Within r2SCAN, an O interstitial defect in Al2 C3 V5 (R-3m, No. 166) is found to have an O–host binding energy for a single guest atom of 3.34 eV, a relaxation volume of one O interstitial of 4.6 Å3 and a ΔM_tot of the cell on adding one O atom of 0.00 μ_B.
Within HSE06, Ge1 O5 P1 V1 (Pna21, No. 33) is found to have a calculated direct band gap of 3.16 eV, a calculated density of 3.90 g/cm³ and an energy relative to competing phases of 142 meV per atom.